Simulation summary

When the lead silicide PbSi$_{2}$ in P3m1 is calculated with MS2 (remark: doubtful: it includes the strain energy of another functional's geometry), the heat of formation is 0.47 eV atom⁻¹.

When IrPt in R-3m (+3% biaxial strain in the (10-10) plane) is calculated with r2SCAN+rVV10, the atomic volume is 15.2 A^3/atom.

We ran r²SCAN on NaAsNF in R3m and found that its heat of formation is -1.02 eV atom⁻¹.

When intermetallic ZrNi$_{4}$Zn in F$\bar{4}$3m (+1.6% uniaxial strain along [001], other dimensions held) is calculated with LDA, the calculated band gap is 0.00 eV.